{"formula": "OH/H-terminated GaN(10-10) surface, with one OH atop every topmost Ga and one H atop every topmost N", "case": "recoil ejection of NH from the surface, T = 0 K, supercell area 0.99 nm², one trajectory following a 8.318 eV outward normal recoil of the whole NH species, with its N atom 2.22 Å deeper than the topmost atom and 3 N–Ga bonds to the surface", "xc": "r2SCAN molecular dynamics", "rise of the NH (at 108.05 fs) [Å]": 3.51, "rise of the NH (at 131.03 fs) [Å]": 4.02, "rise of the NH (at 149.52 fs) [Å]": 4.50, "rise of the NH (at 168.84 fs) [Å]": 5.01, "rise of the NH (at 187.89 fs) [Å]": 5.50}